First-principles data

When Sr2ZrPbO6 (space group P4/mmm) is calculated with DFT (PBEsol) (remark: doubtful: it includes the strain energy of another functional's geometry), the ΔEf is -2.52 eV/atom.
We ran PBE+U on Eu2SrGe3O9 (space group C2/c) and found that its ΔEf is -2.71 eV/atom.
When Lu3Fe4Sn4 (space group Immm) is calculated with DFT (PBE), the max. atomic spin moment ms is 2.290 μB.
When wurtzite cadmium(II) telluride (hexagonal wurtzite as starting point) is calculated with DFT (PBE), the ΔEf is -0.46 eV/atom. When CdTe (F-43m) is measured, the formation enthalpy is -102 kJ/mol, or -0.528 eV/atom (293 K).
When LaPbAlTiO6 (space group P4/nmm) is calculated with DFT (PBEsol), the energy relative to the ordered F-43m structure is 8.080 meV atom⁻¹.
When AlIn3N4 (space group Cm) is calculated with PET-OMAD-S+D3(BJ) (machine-learned potential), the mean atomic volume is 13.9 Å3/atom.
When 6H-carborundum (space group P63mc) (initialized in form 1 of P63mc) is calculated with vdW-DF-cx (remark: doubtful: it includes the strain energy of another functional's geometry), the ΔEf is -0.29 eV/atom. As measured, SiC (P63mc) has a formation enthalpy of -65.2 kJ/mol (6H, 298 K).
We ran PET-OMat-S (machine-learned potential) on InGa2ScN4 (space group P3m1) and found that its mean atomic volume is 13.6 Å3/atom.
We ran DFT-LDA on Cd5STe4 (space group R3m) and found that its ΔEf is -0.34 eV/atom.
When TiCoCuAl (space group P4mm) is calculated with MACE-MPA-0 (machine-learned potential) (remark: doubtful: it relaxed to a cell whose proportions differ from the given one's by over 8%), the compression modulus is 144 GPa.
We ran SevenNet-0 (machine-learned potential) on TiCo2Al (space group P4/mmm) (-2.4% uniaxial strain along [001]) and found that its frequency of the lowest Γ-point optical mode (negative values denote imaginary frequencies) is 125.6 1/cm.
When chloromagnesite (anhydrous magnesium chloride) (external pressure of 2 GPa) is calculated with PBE+D3(BJ), the εs is 5.4.
We ran AM05 on simple cubic elemental tin and found that its compression modulus is 53 GPa. Experiment gives Sn (I41/amd) a bulk modulus of 52 GPa (polycrystal, annealed, commercial purity).
We ran SevenNet-l3i5 (machine-learned potential) on CdZn2Se3 (space group P3m1) and found that its mean atomic volume is 25.7 Å3/atom.
When CdMnSSe (space group Cm) (shear strain of +2.4% between the [010] and [001] directions) is calculated with WC, the magnetic moment is 0.00 μB/atom.
When NaBaV2F11 (space group I4/m) is calculated with DFT (r2SCAN), the max. atomic spin moment ms is 1.020 μB.
When zinc-blende VN (space group F-43m) is calculated with TPSS, the magnetic moment is 0.47 μB/atom.
We ran DFT (PBE) on Nd2Ni3Al5Pb4 (space group Cmcm) and found that its mean atomic volume is 22.5 Å3/atom.
We ran DFT (PBE) on CuO (space group P42/mmc) and found that its a is 2.958 Å, its cell length c is 5.179 Å, its ρ is 5.830 g cm⁻³, its average nearest-neighbor distance is 1.966 Å, its minimum first-shell distance around Cu is 1.966 Å and its d_max from Cu to its first coordination shell is 1.966 Å. Measurements on CuO (monoclinic, C2/c) find a density of 6.4 g/cm³ (298 K).
When Sr2SnZrO6 (space group Fm-3m) is calculated with MACE-MPA-0 (machine-learned potential), the mean atomic volume is 14.3 Å3/atom.
We ran DFT (r2SCAN) on SrAl2NbO6 (space group I-42m) and found that its ρ is 5.494 g cm⁻³, its average nearest-neighbor distance is 1.979 Å, its a is 5.136 Å, its cell length c is 7.572 Å and its average nearest-neighbor distance at the 4-coordinate Nb site is 2.090 Å.
When Sr2HfSnO6 (space group C2/m) (external pressure of 1.5 GPa) is calculated with HSE06@PBE, the computed band gap is 5.66 eV.
We ran optB88-vdW on W2MoGe3Si3 (space group I4mm) (remark: doubtful: it includes the strain energy of another functional's geometry) and found that its ΔEf is 0.02 eV/atom.
When Ti3V3C2N4 (space group C2/m) is calculated with PET-OMat-S (machine-learned potential), the VRH shear modulus G is 146.5 GPa, the Hill Young's modulus EH is 369.6 GPa, the Poisson's ratio (Hill) is 0.261, the longitudinal acoustic velocity (polycrystalline average) is 9.036 km s⁻¹, the shear sound speed (polycrystalline) is 5.136 km s⁻¹ and the Debye temperature ΘD from the average sound velocity is 806.1 K.